Simulation summary

Formula & Symmetry & Case & Functional & Formation energy with Fermi level at valence band top (charge +1) [eV] & Formation energy with Fermi level at valence band top (charge 0) [eV] & Formation energy with Fermi level at valence band top (charge -1) [eV] \\
\hline
rhombohedral MgGa$_{2}$Se$_{2}$S$_{2}$ & R-3m & Mg-on-Ga antisite defect, in the growth that favours it most & r2SCAN+rVV10 with HSE06 band edges & 0.60 & 1.13 & 1.76 \\